compound  system  theory  remark  result
N_O point defect close to the interface of amorphous HfO<sub>2</sub> on amorphous SiO<sub>2</sub>  d = 1.3 Å from interface 1 into a-HfO<sub>2</sub>, local coordination 3 × Hf  HSE06  one site in one model  total spin moment in charge state +2 1 μB; distance from the N atom to its nearest bonded neighbor, O, in the +2 charge state 1.303 Å; IAO atomic charge of N for the defect in charge state +2 -0.33 e; max. Hirshfeld spin per atom (N, q = +2) 0.57 μB
an O vacancy with added H near the interface of amorphous SiO2 on amorphous InGaZnO4  0.1 Å into the amorphous SiO2 from interface 2  HSE06  one site in one model  total spin moment in charge state -2 1 μB; distance from the H atom to its nearest bonded neighbor, Si, in the -2 charge state 1.478 Å; IAO atomic charge of H for the defect in charge state -2 -0.22 e; max. Hirshfeld spin per atom (In, q = -2) 0.37 μB